Calculated properties

[HSE06@PBE] LiAgTa2O6 (space group R32, no. 155), +1.5% biaxial strain in the (0001) plane: calculated band gap = 3.96 eV